Computed values

HSE06 hybrid DFT gives In₃Al₃PAs₅ (R3) a calculated widest gap in the density of states around EF of 1.608 eV and a calculated ε(lowest unoccupied) − ε(highest occupied) of 1.608 eV. MVS gives the (100) surface of MgLaPd2Al (P4/nmm) (10.7 Å film) a density of states within about 0.2 eV of the Fermi energy of 0.564 states/eV per atom. SCAN+rVV10 predicts that MgSnO₂ (Pmm2) has a calculated Eg of 1.40 eV. r2SCAN meta-GGA predicts that VAlF₅(001) surface (Immm) (11.3 Å thick layer) has a net magnetic moment μ of 0.43 Bohr magnetons per atom. HSE06 hybrid DFT predicts that CdZnS₂ (I4̄m2) has a calculated widest gap in the density of states around EF of 2.462 eV and a calculated ε(lowest unoccupied) − ε(highest occupied) of 2.462 eV. PBEsol+DMFT gives a neutral Cl interstitial (Clᵢ) in Li₂AgMnCl₆ (P1) (30-atom simulation cell) a maximum long-time d-shell magnetic moment in the paramagnetic phase of 4.132 μB and an instantaneous d-shell moment (maximum over sites) of 4.219 μB. PBEsol+SOC gives uranium oxyselenide(100) surface (P4/nmm) (7.6 Å thick layer) a net magnetic moment μ of 0.55 Bohr magnetons per atom. rev-vdW-DF2 gives a (0001) surface slab of Ir₂In₃ (thickness ≈ 11 Å) a vacuum work function of 4.60 eV. SevenNet-l3i5 (machine-learned potential) predicts that TaNb3Ni4Pt4 (Pmm2) has an average volume per atom of 14.9 Å³ per atom. rigid-ion Morse (force field) predicts that Sr₅CaO₆ (C2/m) has a Voigt–Reuss–Hill shear modulus of 44.45 GPa, a polycrystalline Young's modulus (Hill) of 112.8 GPa, a polycrystalline Poisson's ratio ν (Hill average) of 0.268, a longitudinal wave velocity of the polycrystalline aggregate of 5.386 km s⁻¹, a shear sound speed (polycrystalline) of 3.031 km s⁻¹ and a Debye temperature ΘD from the average sound velocity of 395.0 K. HSE06 hybrid DFT predicts that Li₆TaBiO₈ (Fmm2) (remark: doubtful) has a reciprocal of the direction-averaged inverse hole effective mass of 2.016 m_0. vdW-DF-cx gives TaMo₂S₆ (Cm) a density of states within about 0.2 eV of the Fermi energy of 0.301 states/eV per atom. HSE06 hybrid DFT gives Mg₂Zr₂Ti (I4/mmm) a density of states within about 0.4 eV of the Fermi energy of 0.520 states/eV per atom. HSE06 hybrid DFT gives Ca₂Pd₆Sb (C2/m) a calculated Eg of 0.00 eV. PBEsol+D3(BJ) predicts that Be₃ZnCd₂Se₃Te₃(101̄0) surface (P31m) (18.3 Å thick layer) has a calculated minimum direct energy gap of 1.582 eV. r2SCAN meta-GGA predicts that NbS2 (R3m) has a density of states within about 0.2 eV of the Fermi energy of 0.646 states/eV per atom. r2SCAN meta-GGA predicts that O'3-sodium nickel oxide(100) surface (10.0 Å thick layer) has an E_vac − E_CBM of 5.58 eV. MACE-MPA-0 (machine-learned potential) predicts that a neutral Rh vacancy in YbRhIn5 (P4/mmm) (28-atom cell, from the pure elements) has a defect formation energy of 1.63 eV. r2SCAN meta-GGA gives a neutral Hf vacancy in HfTi3C2 (P63/mmc) (48-atom cell) a density of states within about 0.4 eV of the Fermi energy of 0.608 states/eV per atom. HSE06 hybrid DFT predicts that Mg substituting for Mn (Mg_Mn) (site 2 of 2) in CaMn₂SnO₆ (R3) (1/8 substitution) has a substitution energy E_sub of -1.58 eV. HSE06 hybrid DFT predicts that La substituting for Ca (La_Ca) in Ba₃Ca (C2/m) (1/8 substitution) has a density of states within about 0.4 eV of the Fermi energy of 1.475 states/eV per atom. HSE06 hybrid DFT predicts that Cu substituting for Ir (Cu_Ir) in Ti₄IrAu (P4/mmm) (1/4 substitution) has a substitution energy E_sub of 2.24 eV. r2SCAN meta-GGA predicts that Sn substituting for P (Sn_P) in SrCuP (P6₃/mmc) (1/8 substitution) has a lattice parameter a of 4.145 Å, a lattice parameter c of 8.672 Å, an avg. dopant–NN distance (3 neighbors) of 2.557 Å and a volume change per atom of 3.736 %. HSE06+D3(BJ) gives WMoS₃Se (Pmc2₁) a calculated widest gap in the density of states around EF of 1.431 eV and a calculated ε(lowest unoccupied) − ε(highest occupied) of 1.431 eV. rVV10 predicts that a sheet of Ta2W2MoS10 (Cm) (2 layers) has a cleavage energy of 0.50 J m⁻². r²SCAN+SOC gives Bi substituting for Se (Bi_Se) (site 2 of 8) in V₉Se₈ (P1) (1/16 substitution) a density of states within about 0.4 eV of the Fermi energy of 0.631 states/eV per atom. r2SCAN meta-GGA gives a neutral Zr-on-Hf antisite (Zr_Hf) in HfZrAs₂S₂ (C2) (30-atom simulation cell) a density of states within about 0.4 eV of the Fermi energy of 0.165 states/eV per atom. mBEEF predicts that La2AgSi (P21/m) (remark: doubtful: it includes the strain energy of another functional's geometry) has a formation energy per atom of -0.49 eV per atom. CAM-B3LYP predicts that a neutral Ru vacancy in RuAgF6 (R-3) (32-atom cell) has a calculated widest gap in the density of states around EF of 0.628 eV, a calculated ε(lowest unoccupied) − ε(highest occupied) of 0.000 eV, a net μ_spin per cell of 8 μB and a maximum spin magnetic moment on a single atom of 2.222 μB. HSE06 hybrid DFT predicts that In substituting for Al (In_Al) in Au₇Al₃ (P6₃mc) (1/12 substitution) has a density of states within about 0.4 eV of the Fermi energy of 0.234 states/eV per atom. PET-MAD-S 1.6 (machine-learned potential) predicts that BaMo2WSe3 (P21/m) has a formation energy per atom of -0.92 eV per atom. mBEEF gives Pt₄Cu₅ (I4/mmm) (remark: doubtful: it includes the strain energy of another functional's geometry) a formation energy per atom of -0.11 eV per atom.